formula, system, theory, remark, ¹⁷O isotropic hfcc [MHz], smallest-magnitude ¹⁷O A-tensor principal component [MHz], ¹⁷O hyperfine coupling A_yy (intermediate-magnitude principal value) [MHz], ¹⁷O hyperfine coupling A_zz (largest-magnitude principal value) [MHz]
amorphous InGaZnO4 of low density (5.24 g/cm³), "O atom (neighbours Ga at 1.91 Å (which has 3 O), Zn at 1.92 Å (4 O), Zn at 1.94 Å (3 O), Zn at 2.09 Å (4 O); 2.81 Å from the defect) at an O vacancy (charge +1; the missing O was bonded to 1 In, 1 Ga and 1 Zn; nearest metals Ga at 1.6 Å, Zn at 2.4 Å, In at 3.3 Å, Zn at 3.3 Å and Zn at 3.4 Å)", HSE06 on r2SCAN geometries, not checked against measurements; a learned potential made the glass; this form is never the stable one in HSE06, -71.3, -58.1, -58.6, -97.3
amorphous Ga2O3, "O atom (neighbours Ga at 1.85 Å (which has 4 O), Ga at 1.87 Å (4 O), Ga at 1.98 Å (3 O); 2.47 Å from the defect) at an O vacancy (charge +1; the missing O was bonded to 3 Ga; nearest metals Ga at 1.6 Å, Ga at 2.8 Å, Ga at 2.9 Å, Ga at 3.2 Å and Ga at 3.3 Å)", HSE06 on r2SCAN geometries, not checked against measurements; a learned potential made the glass; this form is never the stable one in HSE06, -141, -129, -129, -166
"In-Ga-Zn oxide (amorphous, 2:1:1 metal atomic ratio)", "O atom (neighbours Zn at 1.97 Å (which has 4 O), In at 2.26 Å (5 O), In at 2.26 Å (4 O), In at 2.27 Å (6 O); 3.41 Å from the defect) at an O vacancy (charge +1; the missing O was bonded to 2 In and 1 Ga; nearest metals In at 1.9 Å, Ga at 2.2 Å, In at 2.2 Å, Zn at 3.8 Å and In at 3.9 Å)", r²SCAN, not checked against measurements; a learned potential made the glass; this form is never the stable one in HSE06, -26.3, -16.5, -16.6, -45.8
"In-Ga-Zn oxide (amorphous, 1:4:1 metal atomic ratio)", "O atom (neighbours Ga at 1.82 Å (which has 3 O), Zn at 1.94 Å (4 O), In at 2.14 Å (6 O); 2.84 Å from the defect) at an O vacancy (charge +1; the missing O was bonded to 3 Ga; nearest metals Ga at 1.7 Å, Ga at 2.0 Å, Ga at 2.1 Å, Ga at 2.8 Å and Ga at 3.4 Å)", HSE06 on r2SCAN geometries, not checked against measurements; a learned potential made the glass; this form is never the stable one in HSE06, -51.7, -41.7, -41.8, -71.7